First-principles data

With MACE-MPA-0 (machine-learned potential), we obtain for VPd2Ag (space group P4/mmm, tetragonal) a C44 of 55.00 GPa, a Poisson's ratio (Voigt–Reuss–Hill average) of 0.337, an isotropic aggregate V_P of 4.377 km/s, a transverse wave speed c_T in a polycrystalline solid of 2.171 km/s and a Θ_D (elastic) of 290.6 K.